DFT results

We ran DFT (r2SCAN) on interstitial C (C(i)) diffusion in Ti5Si3 (P63/mcm, hexagonal) (at the highest saddle for diffusion in three dimensions, C next to 2 Si and 3 Ti) (remark: rough, from a coarse k-mesh) and found that its Ω_rel is 5.3 Å3.
When the complex formed by F on the N site and Sc on the Ga site in alpha-GaN (in its lowest form at each charge) is calculated with hybrid DFT (HSE06) (remark: not checked against measurements), the V_rel (q = +2, E_F = VBM) is 11.2 Å3, the defect relaxation volume in charge state +2 at E_F = E_CBM is 23.4 Å3, the slope of defect formation energy vs. (001) biaxial tensile strain, charge state +2, Fermi level at VBM is -297 meV/%, the minimum ∂E_form/∂ε over orientations, uniaxial tension along [100] with lateral relaxation, charge state +2, Fermi level at E_v is -102 meV/% and the maximum strain derivative of the defect formation energy over orientations, uniaxial tension along [100], charge state +2, Fermi level at the VBM is -98 meV/%.
We ran DFT (r2SCAN) on the complex formed by Be on the B site and Mg on the B site in BN (F-43m, cubic) (in its lowest form at each charge) (remark: the pair may not be bound; not checked against measurements) and found that its V_rel (q = -2, E_F = VBM) is 13.4 Å3, its defect relaxation volume in charge state -2 at E_F = E_CBM is 12.3 Å3, its min. slope of formation energy vs. (001) biaxial tensile strain across orientational variants of the defect, q = -2, E_F = VBM is -531 meV/%, its maximum dE_f/dε over defect orientations for biaxial tensile strain in the (001) plane, q = -2, E_F at the VBM is -480 meV/%, its minimum ∂E_form/∂ε over orientations, uniaxial tension along [110] with lateral relaxation, charge state -2, Fermi level at E_v is -276 meV/% and its maximum strain derivative of the defect formation energy over orientations, uniaxial tension along [110], charge state -2, Fermi level at the VBM is -220 meV/%.
When the complex formed by Mg on the In site and S on the P site in zinc blende InP (F-43m, cubic) (in its lowest form at each charge) is calculated with DFT (r2SCAN), the defect relaxation volume for q = 0 is -2.8 Å3, the strain derivative of the formation energy in charge state 0 under tensile biaxial strain in the (001) plane is 11 meV/%, the dE_f/dε for uniaxial stress ∥ [110] (ε > 0 in tension, q = 0, min. over orientations) is 4 meV/% and the strain derivative of the defect formation energy for uniaxial stress along [110] (tensile strain positive), charge state 0, maximum over defect orientations is 7 meV/%.